First-principles data

Formula & Space group & Method & Mean interatomic distance between palladium and its 10 nearest neighbouring atoms [Å] \\
\hline
Cu4AgPd2In3Sn2 & Cm & DFT (r2SCAN) & 2.818 \\
intermetallic Ca4Pd3PtIn2 & P1, #1 & DFT (r2SCAN) & 3.004 \\